Crystal & Space group & System & Theory & Maximum PM-phase persistent d-shell moment [Bohr magnetons] & Largest instantaneous d-shell moment m_inst [Bohr magnetons] \\
\hline
FeCo2Rh & I-4m2, no. 119 & on the lattice of FeIr2Rh & PBEsol+DMFT & 2.545 & 2.799 \\
Mn4C & Pm-3m, no. 221 & on the lattice of Mn4N & PBEsol+DMFT & 3.895 & 3.989 \\